DFT results

Crystal & System & Theory & Remark & Initial-state ΔBE(C 1s) vs. defect-free crystal (single atom at r = 2.8 Å from defect center) [eV] & C 1s binding energy shift from the defect-free crystal in the initial-state approximation, for one atom 2.9 Å from the defect centre (lower value of 2 site types at this distance) [eV] & Mean C 1s BE shift vs. defect-free bulk in the initial-state approximation (2 atoms 2.9 Å from the defect centre, higher-valued of 2 groups at this distance) [eV] & Initial-state ΔBE(C 1s) vs. defect-free crystal (single atom at r = 3.4 Å from defect center) [eV] & C 1s binding-energy shift from the defect-free crystal in the initial-state approximation (average of 3 atoms 3.5 Å from the defect center) [eV] & C 1s binding-energy shift from the defect-free crystal in the initial-state approximation (average of 2 atoms 4.6 Å from the defect center) [eV] \\
\hline
4H-SiC & Si-on-C antisite complexed with a Si-on-C antisite, 4H polytype, charge +2, on the C site with 4 Si at 1.88 to 1.90 Å & r2SCAN & such values missed their lab check & 0.64 & 0.63 & 1.08 & 0.69 & 0.72 & 1.17 \\